According to DFT (r2SCAN), CaRh2Ga9 (P6/mmm) (remark: metallic, and in good metals electrons carry most of the heat) has a Pugh's ratio B/G of 2.10, a longitudinal wave velocity of 4.54 km/s, a shear wave velocity of 2.45 km/s, an average acoustic velocity of 2.73 km/s, a ΘD of 310 K and an amorphous limit of the lattice thermal conductivity of 0.76 W/m-K.
According to r2SCAN + SOC, rhombohedral B3N3H3F3 (No. 167) has a SOC-induced valence-band spin splitting of 0.00 meV, a valence-band spin-splitting strength αv of 0.00 eV Å, a spin-orbit-induced spin splitting in the conduction band of 0.00 meV and a conduction-band spin-splitting coefficient α of 0.00 eV Å.
At the DFT (r2SCAN) level, Ag2PbAlF8 (P-1) shows a site-projected magnetic moment of Ag of 0.32 μB.
At the DFT (r2SCAN) level, rhombohedral Rh9Y2Sr (No. 166) shows an ε2 at 0.5 eV excluding the intraband (Drude) term of 96, an ε2 at 0.75 eV excluding the intraband (Drude) term of 70, an ε2 at 1 eV excluding the intraband (Drude) term of 55, an ε2 at 1.25 eV excluding the intraband (Drude) term of 48, an ε2 at 1.5 eV excluding the intraband (Drude) term of 41 and an ε2 at 2 eV excluding the intraband (Drude) term of 28.
At the r2SCAN+rVV10 level, monoclinic In2Rb3I5 (No. 12) shows a formation energy of -1.20 eV/atom.
According to r2SCAN+rVV10 shifted to the HSE06 gap, tetragonal TcRb2Br5F (No. 107) has a long-wavelength index of refraction of 1.93, a high-frequency dielectric constant of 3.74, a n at 589 nm of 2.03, a long-wavelength birefringence of 0.126, a birefringence at 589 nm of 0.166 and an Abbe number (νd) of 11.
At the DFT (r2SCAN) level, orthorhombic InFe2Sc (No. 51) shows a largest sphere-integrated spin magnetisation of 2.58 μB and a stabilization energy of the best altermagnetic state over the best competing magnetic state of -301 meV per magnetic atom.
According to r2SCAN+rVV10, rhombohedral PbNaSI (No. 160) has a Pb–S nearest-neighbor distance of 2.85 Å, a Na–S nearest-neighbor distance of 2.94 Å and a Na–I nearest-neighbor distance of 3.17 Å.
According to r2SCAN+U, orthorhombic VNi2BO6 (No. 62) has an E above hull of 6 meV atom⁻¹ and a density ρ of 5.00 g cm⁻³.
According to r2SCAN shifted to the HSE06 gap, tetragonal PuIn2O6 (No. 136) has a long-wavelength index of refraction of 2.21, a high-frequency dielectric constant of 4.87, a n at 589 nm of 2.34, a long-wavelength birefringence of 0.166, a birefringence at 589 nm of 0.213 and a direct absorption onset at α = 1 μm⁻¹ of 2.56 eV.
According to DFT (r2SCAN), monoclinic Zn3Pd2Hf2 (No. 12) has a Bader partial charge averaged over Hf sites of 1.62 e, a Bader partial charge averaged over Pd sites of -1.37 e and a Bader partial charge averaged over Zn sites of -0.16 e.
According to DFT (r2SCAN), the 237Np Mössbauer resonance in monoclinic NpNa2K3O6 (No. 12) has a Np Mössbauer isomer shift with respect to NpAl2 of -81 mm/s, a Np quadrupole coupling constant of 6.07 mm/s, a principal EFG component Vzz at the Np site of 3.10 ×10²¹ V/m² and a Np quadrupolar asymmetry parameter ηQ of 0.25.
According to r2SCAN+U, rhombohedral Na3FeS3O12 (No. 148) has a formation energy of -1.86 eV/atom.
According to DFT (r2SCAN), La4RuSn2 (C2/m) has a K0 of 53 GPa.
At the r2SCAN+rVV10 level, orthorhombic La2Te (No. 63) shows a T_vis of a 10 nm film of 45 %, a width of the photon-energy range with hyperbolic dispersion of 0.00 eV and a ⟨ε2^inter⟩ (800–2500 nm) of 32.
According to DFT (r2SCAN), tetragonal Co5Hf4Sc (No. 123) (remark: metallic, and in good metals electrons carry most of the heat) has a Pugh's ratio B/G of 1.71, a longitudinal wave velocity of 4.78 km/s, a shear wave velocity of 2.74 km/s, an average acoustic velocity of 3.05 km/s, a ΘD of 361 K and an amorphous limit of the lattice thermal conductivity of 0.90 W/m-K.
At the DFT (r2SCAN) level, Ag7AlF12 (P-1) shows a C11 of 81.7 GPa, a C12 of 59.8 GPa, a C13 of 48.7 GPa, a C22 of 94.4 GPa, a C23 of 49.1 GPa and a C33 of 61.1 GPa.
At the DFT (r2SCAN) level, La2AuZn16 (R3m) shows a Fermi-level DOS including spin-orbit effects of 0.27 per eV per atom.
At the DFT (r2SCAN) level, orthorhombic SrZnOS (strontium zinc oxysulfide) (No. 62) shows a Bader partial charge averaged over Sr sites of 1.57 e, a Bader partial charge averaged over Zn sites of 1.10 e, a Bader partial charge averaged over O sites of -1.37 e and a Bader partial charge averaged over S sites of -1.29 e.
According to DFT (r2SCAN), trigonal LaYP2O8 (No. 164) has a formation energy of -3.19 eV/atom.
At the r2SCAN+rVV10 level, triclinic C18H18ClNOS (No. 2) shows an effective mass of holes in a direction inclined at 20° to [110] of 11 m0 and an effective hole mass along a direction tilted 17° from the normal to the a–b plane of 18 m0.
At the r2SCAN shifted to the HSE06 gap level, trigonal K3YAs2O8 (No. 164) shows a refractive index for 589 nm light polarised normal to the c axis of 1.67 and a refractive index along the c axis at 589 nm of 1.70.
At the r2SCAN shifted to the HSE06 gap level, cubic IrZnRa2O6 (No. 225) shows a direct contribution to the absorption coefficient at 589 nm of 2.5 per μm and an ideal solar cell efficiency η (thickness L = 0.5 μm, direct absorption) of 21.6 %.
At the r2SCAN shifted to the HSE06 gap level, rhombohedral OsPbTl2O6 (No. 148) shows a long-wavelength index of refraction of 3.79, a high-frequency dielectric constant of 14.4, a n at 589 nm of 2.52, a long-wavelength birefringence of 0.085, a birefringence at 589 nm of 0.033 and a direct absorption onset at α = 1 μm⁻¹ of 0.92 eV.